First-principles data

Y7InO12 (Pm) by r²SCAN => mean distance from Y to its 6 nearest neighbours 2.321 Å, mean distance from In to its 6 nearest neighbours 2.276 Å
Y2AlSc4N7 (C2/m) by GGA-PBE => mean distance from Y to its 6 nearest neighbours 2.353 Å, mean distance from Al to its 6 nearest neighbours 2.224 Å
Y₂ScAlN₄ (yttrium scandium aluminum nitride) (P2/m, no. 10) by GGA-PBE => mean distance from Y to its 6 nearest neighbours 2.384 Å
YScIn₄Al₂N₈ (Fmm2, no. 42) by GGA-PBE => mean distance from Y to its 6 nearest neighbours 2.332 Å
Y₃ScIn₂N₆ (yttrium scandium indium nitride) (Pmmm, no. 47) by GGA-PBEsol => mean distance from Y to its 6 nearest neighbours 2.370 Å